First-principles data

r²SCAN+rVV10 with HSE06 band edges run on hexagonal BN(0001) on ThS2(100), lattice match 2 finished: valence-band edge of the film above that of the substrate = 0.202 eV, conduction-band edge of the film above that of the substrate = 4.07 eV
r²SCAN run on Ni3Be2Zn2 (I4/mmm) finished: magnetic moment per atom = 0.00 Bohr magnetons per atom
r²SCAN+rVV10 with HSE06 band edges run on MgCl2(0001) on CaZn2P2(0001) finished: valence-band edge of the film above that of the substrate = -4.40 eV, conduction-band edge of the film above that of the substrate = 1.10 eV
r²SCAN with HSE06 band edges run on SnZn on amorphous ZrO2 (remark: a learned potential made the glass; doubtful) finished: p-type Schottky barrier = 3.87 eV
r²SCAN+rVV10 run on P-3m1 MgBr2(0001) on Immm K2PtS2(011) finished: interfacial work of separation = 0.224 J/m², minimum interfacial distance = 3.36 angstrom, interface dipole potential = 0.0165 eV
r²SCAN+rVV10 run on BeSe(100) with an In(001) overlayer finished: minimum interfacial distance = 2.51 angstrom, interface dipole potential = -0.752 eV
r²SCAN+rVV10 with HSE06 band edges run on Ti(0001)/cubic CdSe(110) interface (remark: this method failed a lab check: a barrier's change between two metals on one substrate) finished: n-type Schottky barrier = -0.391 eV, p-type Schottky barrier = 1.78 eV
r²SCAN+rVV10 run on AlNbO4(20-1) with a TiO2(100) (P42/mnm) overlayer finished: interfacial work of separation = 0.667 J/m², minimum interfacial distance = 1.84 angstrom, interface dipole potential = 0.371 eV
r²SCAN+rVV10 with HSE06 band edges run on P212121 Ag2GeO3(011) on P42/mnm MnF2(100) finished: valence-band edge of the film above that of the substrate = 0.708 eV, conduction-band edge of the film above that of the substrate = -2.87 eV
r²SCAN+rVV10 with HSE06 band edges run on R-3c Al2O3(0001) on Fm-3m GeTe(111) finished: valence-band edge of the film above that of the substrate = -3.64 eV, conduction-band edge of the film above that of the substrate = 4.27 eV
r²SCAN+rVV10 run on Pm-3m TaIr3(100) on F-43m ZnTe(100) finished: minimum interfacial distance = 2.51 angstrom, interface dipole potential = -0.825 eV
a dielectric-dependent hybrid + spin-orbit coupling run on PbTiO3–NaSbO3 heterointerface, coherently strained to (001)-oriented NdGaO3 finished: valence-band edge of the first layer above that of the second layer = 2.19 eV, theoretical band gap Eg of the first layer = 2.31 eV, theoretical band gap Eg of the second layer = 3.60 eV